[r²SCAN+rVV10] rhombohedral UHSe2 (#160): ⟨V_Bader⟩(U) = 17.8 Å³, ⟨V_Bader⟩(H) = 5.5 Å³, ⟨V_Bader⟩(Se) = 29.8 Å³
[r²SCAN] tetragonal RhRuSrAs2 (#119): formation enthalpy = -0.86 eV atom⁻¹
[r²SCAN] K2BaAcF8 (I-4m2): ħω_p = 0.53 eV, r.m.s. Fermi speed = 0.35 ×10⁵ m/s, ρλ = 67.6 ×10⁻¹⁶ Ω m², lowest plasma frequency ω_p = 0.41 eV, largest principal plasma frequency = 0.58 eV, best-axis ρλ = 57.5 ×10⁻¹⁶ Ω m²
[r²SCAN] tetragonal IrRb4O5 (#79): net magnetic moment μ = 0.00 μ_B/atom